Rh3PtSn4 [Pm] by DFT-r2SCAN -> C11 252 GPa, C12 131 GPa, C13 114 GPa, C22 158 GPa, C23 99.5 GPa, C33 125 GPa
Ba3SrMg4F16 [Cm] by DFT-r2SCAN -> V_zz at the Sr nucleus 7.56 ×10²¹ V/m², Sr-site field-gradient asymmetry parameter 0.51, modulus of the strontium nuclear quadrupole coupling e²Qq/h 55.8 MHz, highest NQR transition frequency for Sr 9.09 MHz
C9H18ClN [P21] by DFT-HSE06 -> calculated band gap E_g 6.72 eV
Ga5Sn [Cmmm] by DFT-r2SCAN -> formation energy 0.17 eV atom⁻¹